- Hf<sub>2</sub>CdN (P6<sub>3</sub>/mmc, No. 194): r²SCAN crystal density 11.97 g/cc, ΔE vs. competing phases 9 meV atom⁻¹, cohesive energy E<sub>c</sub> 5.66 eV/atom, N(E<sub>F</sub>) 0.33 per eV per atom
- NaMnF<sub>4</sub> (C2/m, No. 12): HSE net spin moment 0.7 Bohr magnetons per atom
- BaSrSn (Pnma, No. 62): r²SCAN enthalpy of formation -0.8 eV/atom
- ThAu<sub>2</sub>Si<sub>2</sub> (I4/mmm, No. 139), NM calculation: GGA-PBE modulus of rigidity 47 GPa, modulus of elasticity 125 GPa